First-principles data

Compound	Symmetry	Case	Functional	Remark	Result
B2 IrAl	Pm-3m	(110) surface, slab: large	DFT (r2SCAN)	-	adsorption energy of Cl by r2SCAN -0.914 eV
InGa7O12	P-1	(110) surface	DFT (r2SCAN)	-	ionization energy 7.13 eV
orthorhombic CoTe₂O₅	Pbcn	-	r²SCAN+U	-	shear modulus 34 GPa; Young's modulus 89 GPa
orthorhombic AlCo₂Tb₂	Immm	-	DFT (r2SCAN)	-	bulk modulus 83 GPa
tetragonal Ga₂TeS₂	I4₁md	(110) surface plane	DFT (r2SCAN)	on (110), C next to Ga, H to Ga and S	barrier to splitting adsorbed CH4 in r2SCAN 1.48 eV; barrier to splitting gaseous CH4 in r2SCAN 1.382 eV; transition-state energy for splitting CH4 in r2SCAN 1.38 eV
BiIn2Se4I	Pnma	interstitial Cu	the study of a defect in DD-RSH-CAM (with r²SCAN+rVV10's lattice and size correction)	-	defect's donor level by DD-RSH-CAM, below the conduction-band bottom 0.24 eV; defect's acceptor level by DD-RSH-CAM, above the valence-band top 2.22 eV; defect's deepest level by DD-RSH-CAM, from the nearer band edge 0.62 eV
orthorhombic W₂NbTaB₄	Pmm2	-	DFT (r2SCAN)	-	density 13.18 g/cm³; energy above competing phases 0 meV/atom; cohesive energy 7.50 eV/atom; states at Fermi level 0.34 per eV per atom
BaMg8Al4	I4/mmm	interstitial He	revTPSS	-	binding energy of one added He atom -1.68 eV; volume that one added He atom takes up 11.3 Å³; change of the cell's net moment with one He atom added 0.00 μB